amorphous In-Ga-O with In:Ga = 1:5, O atom (bonded to 3 Ga; 1.90 Å from the defect) at interstitial H (charge +1; as a hydroxyl; nearest metals Ga at 2.4 Å, Ga at 2.5 Å, In at 2.7 Å, Ga at 2.8 Å and Ga at 3.0 Å) by HSE06 on r2SCAN geometries (remark: such values missed their lab check; a learned potential made the glass) -> C_Q(¹⁷O) 4.65 MHz
amorphous InGaZnO$_4$ quenched at 3 K/ps, O atom (bonded to 1 In and 2 Ga; 2.78 Å from the defect) at an O vacancy holding two H (charge 0; as two H on metals; the missing O was bonded to 2 In and 1 Zn; nearest metals In at 2.0 Å, In at 2.1 Å, Zn at 2.2 Å, Ga at 2.9 Å and Zn at 3.3 Å) by HSE06 on r2SCAN geometries (remark: such values missed their lab check; a learned potential made the glass) -> C_Q(¹⁷O) 5.50 MHz